Computed values

Crystal & Space group & Theory & Splitting between the top valence band and the next same-spin band [eV] \\
\hline
Cl6 K1 Li1 Pa1 & P-31c & r²SCAN+rVV10 & 0.00 \\
CsNaNbF6 & P-31c & r²SCAN & 0.00 \\
Au2 K2 Np1 Se4 & C2/m & r²SCAN+rVV10 & 0.57 \\
CmHBr2 & P63/mmc & r²SCAN+rVV10 & 0.18 \\